{"formula": "gaseous [MgF2]2", "xc": "PBE0-D3(BJ)", "shortest Mg-F distance (centre to ligand) [Å]": 1.749, "longest Mg-F distance (centre to ligand) [Å]": 1.897, "intrinsic atomic orbital charge on the central Mg [e]": 1.76, "Bader charge on the central Mg [e]": 1.79, "distance between the two central atoms [Å]": 2.859}